Simulation summary

Crystal & Symmetry & Method & Onset of direct absorption at 1 per μm [eV] & Theoretical onset above band gap [eV] & Onset of direct absorption at 10 per μm [eV] & Direct absorption at 589 nm [per μm] & Efficiency of an ideal solar cell 0.5 μm thick by direct absorption [%] \\
\hline
Cs3LaY2Se6 & C2/m & r2SCAN+rVV10 shifted to the HSE06 gap & 3.27 & 0.54 & 3.41 & 0.00 & 2.2 \\
rhombohedral BrClHPu & R3m, No. 160 & r2SCAN+rVV10 shifted to the HSE06 gap & 3.24 & 0.04 & 3.31 & 0.00 & 2.3 \\
monoclinic CsRb2KI4 (cesium rubidium potassium iodide) & P2/m, No. 10 & r2SCAN+rVV10 shifted to the HSE06 gap & 4.91 & 0.02 & 5.66 & 0.00 & 0.0 \\
La2Cu(SeO3)4 & P21/c & r2SCAN shifted to the HSE06 gap & 4.16 & 0.01 & 6.19 & 0.00 & 0.0 \\